Computed values

When the conversion of adsorbed CH3CH and adsorbed oxygen into adsorbed CH3C and adsorbed OH on Ru(10-11) is calculated with rev-vdW-DF2 (remark: this method missed its lab check), the transition-state energy relative to the separately adsorbed reactants is 0.99 eV.
We ran rev-vdW-DF2 on the reaction Mo((CH3)3CN)2Cl2* + AlH3* → Mo((CH3)3CN)2Cl* + AlH3Cl* on Mo(110) (remark: this method missed its lab check; a lower path, on which other bonds change too, may exist; the barrier may be far too high, as the path may not begin at the reactant's lowest pose) and found that its transition-state energy relative to the separately adsorbed reactants is 0.74 eV.